DFT results

Formula; Symmetry; Case; Theory; Remark; Change in work of separation per Sb solute atom vs. the undoped crystal, without surface relaxation [eV]; Critical stress σ_c for rigid cleavage, estimated at the r²SCAN peak-stress opening [GPa]; Relative change in cohesive strength vs. the pure crystal (estimated at the r2SCAN peak-stress separation) [%]
Al; Fm-3m; cleavage through a sheet of Sb on Al sites in the (111) plane, 3.63 Sb per nm² or 1 per 4 primitive cells of the plane, neutral cell, cut between atomic planes 2.30 Å apart; PBEsol on rescaled r²SCAN geometries; not checked against measurements; -0.70; 9.19; -24.3